gaseous TaOCl2, name: dichlorooxotantalum; ωB97M-V//ωB97X-D3(BJ); energy change on structural relaxation of the cation after vertical ionization: -0.44 eV; ΔE_relax (anion, neutral geometry → anion geometry): -0.05 eV
p(2×2) asymmetric-dimer phase of clean Si0.5Ge0.5(100), F atom (bonded to C; one of 6 alike) of intact adsorbed hexafluoroacetylacetone (enol), coverage 0.82 per nm²; r2SCAN ΔSCF on r2SCAN+rVV10 geometries (remark: its lab check passed, but had no case like this; one random arrangement of the alloy); F 1s XPS binding energy referred to the vacuum level of the surface before adsorption and calibrated to a single measured peak: 692.93 eV
α-quartz SiO2 (space group P3221), N on O's site next to interstitial F, in its lowest form at each charge; HSEsol (remark: not checked against measurements); relaxation volume in charge state 0: 12.7 Å3; strain derivative of the formation energy in charge state 0 under tensile biaxial strain in the (001) plane: -51 meV/%; minimum ∂E_form/∂ε over orientations, uniaxial tension along [100] with lateral relaxation, charge state 0: -36 meV/%; dE_f/dε for uniaxial stress ∥ [100] (ε > 0 in tension, q = 0, max. over orientations): -3 meV/%
a-InGaZnO4 (cooling rate 270 K/ps), H atom (of a hydroxyl; nearest O at 0.972 and 2.50 Å; its O has In at 2.15 Å (which has 5 O), In at 2.19 Å (6 O)) at interstitial H (charge +1; as a hydroxyl; nearest metals Zn at 2.6 Å, In at 2.6 Å, In at 2.7 Å, Ga at 3.4 Å and Ga at 3.4 Å); r²SCAN (remark: such values missed their lab check, which had only other elements; a learned potential made the glass); quadrupolar coupling C_Q(²H): 0.285 MHz; asymmetry parameter η of the electric field gradient tensor: 0.02
gaseous CFClBrI, name: bromochlorofluoroiodomethane; ωB97X-D3(BJ); distance between the carbon and fluorine atoms: 1.345 Å; distance between the carbon and chlorine atoms: 1.753 Å; distance between the carbon and bromine atoms: 1.925 Å; distance between the carbon and iodine atoms: 2.129 Å; Br-C-Cl bond angle: 110 degrees; Br-C-F bond angle: 108 degrees
GaN(0001)-2x2 (N adatoms, otherwise H-covered), reaction SiH3* + H* → SiH4(g) (recombinative desorption) at an adatom and the nearest rest atom (N-SiH3 and Ga-H), 1.05 nm² cell; HSE06-D3(BJ)//r2SCAN+rVV10 (remark: r2SCAN+rVV10 missed its lab check on barriers); activation energy barrier (Ea): 3.09 eV; reverse barrier from the adsorbed products: 0.00 eV; overall activation energy, largest rise from any state to a later one, with desorption included: 3.70 eV
CH3C(C)CC(CH)CH3_ads on ruthenium (10-11); optB88-vdW//rev-vdW-DF2 (remark: the same calculation in rev-vdW-DF2 missed its lab check); E_f (vs. CH4(g), H2(g)): 4.96 eV
clean α-Al2O3(0001) slab, F atom (bonded to W, and to Al of the surface; F-W 2.22 Å, F-surface Al 1.75 Å) of intact adsorbed WF6, coverage 0.73 per nm²; r2SCAN on r2SCAN+rVV10 geometries (remark: partly dissociated, with a bond stretched by over 18%; at best metastable, as a reacted form is lower; a bond of the surface opens); F Bader charge (ground state): -0.79 e; net Bader charge of the core-ionized fluorine atom, core-hole charge included: -0.02 e; number of electrons gained by the adsorbate on core-hole formation from Bader analysis, which overestimates the charge transfer: 0.15
wurtzite AlN with O on 6.25% of the anion sites and compensating vacancies on 2.08% of the cation sites, (0001) film at -1% biaxial strain, Al47N45O3 cell; PBEsol (remark: the same calculation in r2SCAN+rVV10 missed its lab check); high-frequency dielectric constant perpendicular to the c axis: 4.40; electronic dielectric constant along [0001]: 4.63
monoclinic (P21/c) HfO2 with Al on 12.5% of the cation sites and compensating vacancies on 3.12% of the O sites, with the dopants filling adjacent cation planes in turn, normal to the polar phase's a axis, stress-free, Hf28Al4O62 cell; HSE06 (remark: not checked against measurements); theoretical Eg (counting any defect levels): 5.66 eV
bare Mo(110), C atom (in C5H4; bonded to H and 2 C, and to Mo of the surface; one of 2 alike) of the adsorbed product of the step C5H5* → C5H4* + H* (earlier: Cp is adsorbed alone), coverage 0.89 per nm²; PBEsol ΔSCF on r2SCAN+rVV10 geometries (remark: not checked against measurements; the product may have lower forms); core-level C 1s binding-energy shift (relative to C bonded to H and 2 C in gaseous CpH, 1.35 and 1.46 Å from its heavy neighbours, after adding the adsorbate-free surface's work function): -0.95 eV
gas-phase dissociation GaMe2(NH2)⁺ → GaMe2 + NH2⁺; ωB97M-V//ωB97X-D3(BJ) (remark: not checked against measurements); dissociation energy D_0: 6.50 eV